First-principles data

Within DFT-r2SCAN, an O atom (bonded to 2 In and 1 Ga; 2.84 Å from the defect) at an O vacancy holding one H (charge -1; as H on metal; the missing O was bonded to 4 In; nearest metals In at 2.0 Å, In at 2.1 Å, In at 2.3 Å, In at 2.4 Å and In at 3.8 Å) in In-Ga-O in the amorphous phase (In:Ga at. ratio 1:1) (remark: not checked against measurements; a learned potential made the glass; it may ionize in a larger cell; metals trap two of the electrons, and in HSE06 such forms are almost never as stable as charge +1; without the cell's charged background, about 0.2 eV higher per unit of positive charge; with the core hole its sign may differ) is found to have an O 1s BE shift (initial state only) vs. mean O BE of the defect-free film of -0.41 eV and an initial-state chemical shift of the O 1s XPS binding energy from the same atom's defect-free value of -0.03 eV. An O atom (bonded to 2 In and 2 Ga; 2.63 Å from the defect) at an O vacancy with one H 2.1 Å away (charge -1; as H on metal; the missing O was bonded to 1 In and 2 Ga; the metals nearest to the vacant site are Ga at 1.6 Å, Ga at 1.6 Å, In at 2.3 Å, Ga at 3.5 Å and Ga at 3.8 Å) in amorphous InGaZnO_x (In/Ga/Zn molar ratio 2/3/1) was studied in DFT-r2SCAN (remark: not checked against measurements; a learned potential made the glass; metals trap two of the electrons, and in HSE06 such forms are almost never as stable as charge +1; without the cell's charged background, about 0.2 eV higher per unit of positive charge; with the core hole its sign may differ), where its O 1s BE shift (initial state only) vs. mean O BE of the defect-free film equals 0.21 eV and its initial-state chemical shift of the O 1s XPS binding energy from the same atom's defect-free value equals -0.24 eV. Within DFT-r2SCAN, an O atom (bonded to 2 In and 1 Ga; 3.34 Å from the defect) at interstitial H (charge -1; as a hydroxyl; nearest metals Ga at 2.7 Å, Ga at 2.7 Å, In at 2.8 Å, In at 2.8 Å and Ga at 3.2 Å) in amorphous In-Ga oxide (In:Ga = 3:1) (remark: not checked against measurements; a learned potential made the glass; metals trap two of the electrons, and in HSE06 such forms are almost never as stable as charge +1; includes a lasting rearrangement of the glass; without the cell's charged background, about 0.2 eV higher per unit of positive charge; with the core hole its sign may differ) is found to have an O 1s BE shift (initial state only) vs. mean O BE of the defect-free film of 0.20 eV and an initial-state chemical shift of the O 1s XPS binding energy from the same atom's defect-free value of 0.20 eV. Within DFT-r2SCAN, an O atom (bonded to 2 In and 1 Ga; 3.17 Å from the defect) at interstitial H (charge -1; as H on metal; nearest metals Zn at 1.6 Å, Zn at 1.7 Å, In at 3.1 Å, In at 3.4 Å and Zn at 3.4 Å) in amorphous InGaZnO_x (In/Ga/Zn molar ratio 5/1/6) (remark: not checked against measurements; a learned potential made the glass; usually not the lowest form at this charge; includes a lasting rearrangement of the glass; without the cell's charged background, about 0.2 eV higher per unit of positive charge; with the core hole its sign may differ) is found to have an O 1s BE shift (initial state only) vs. mean O BE of the defect-free film of 0.01 eV and an initial-state chemical shift of the O 1s XPS binding energy from the same atom's defect-free value of -0.06 eV. An O atom (bonded to 2 Ga and 2 Zn; 3.40 Å from the defect) at interstitial H (charge +1; as a hydroxyl; nearest metals Zn at 2.4 Å, Ga at 2.4 Å, Ga at 2.5 Å, Zn at 2.6 Å and Ga at 2.7 Å) in Ga-Zn-O in the amorphous phase (Ga:Zn at. ratio 2:1) was studied in DFT-r2SCAN (remark: not checked against measurements; a learned potential made the glass; without the cell's charged background, about 0.2 eV higher per unit of positive charge; with the core hole its sign may differ), where its O 1s BE shift (initial state only) vs. mean O BE of the defect-free film equals 0.07 eV and its initial-state chemical shift of the O 1s XPS binding energy from the same atom's defect-free value equals 0.15 eV. An O atom (bonded to 2 In and 2 Zn; 3.13 Å from the defect) at an O vacancy holding two H (charge 0; as two H on metals; the missing O was bonded to 4 In; nearest metals In at 1.9 Å, In at 2.1 Å, In at 2.4 Å, In at 2.6 Å and In at 3.4 Å) in In-Zn-O in the amorphous phase (In:Zn at. ratio 2:1) was studied in DFT-r2SCAN (remark: not checked against measurements; a learned potential made the glass; with the core hole its sign may differ), where its O 1s BE shift (initial state only) vs. mean O BE of the defect-free film equals -0.34 eV and its initial-state chemical shift of the O 1s XPS binding energy from the same atom's defect-free value equals 0.03 eV. Within DFT-r2SCAN, an O atom (bonded to 4 Zn; 2.92 Å from the defect) (the higher in shift of 2 such) at an O vacancy holding one H (charge +1; as H on metal; the missing O was bonded to 5 Zn; nearest metals Zn at 1.9 Å, Zn at 2.3 Å, Zn at 2.3 Å, Zn at 2.4 Å and Zn at 2.7 Å) in Ga-Zn-O in the amorphous phase (Ga:Zn at. ratio 1:5) (remark: not checked against measurements; a learned potential made the glass; without the cell's charged background, about 0.2 eV higher per unit of positive charge; with the core hole its sign may differ) is found to have an O 1s BE shift (initial state only) vs. mean O BE of the defect-free film of 0.27 eV and an initial-state chemical shift of the O 1s XPS binding energy from the same atom's defect-free value of 0.10 eV. An O atom (bonded to 2 Ga and 1 Zn; 2.69 Å from the defect) at an O vacancy (charge 0; the missing O was bonded to 3 Ga; nearest metals Ga at 1.5 Å, Ga at 1.7 Å, Ga at 2.4 Å, Ga at 3.1 Å and Ga at 3.4 Å) in amorphous Ga-Zn oxide (Ga:Zn = 5:1) was studied in DFT-r2SCAN (remark: not checked against measurements; a learned potential made the glass; with the core hole its sign may differ), where its O 1s BE shift (initial state only) vs. mean O BE of the defect-free film equals -0.28 eV and its initial-state chemical shift of the O 1s XPS binding energy from the same atom's defect-free value equals -0.06 eV.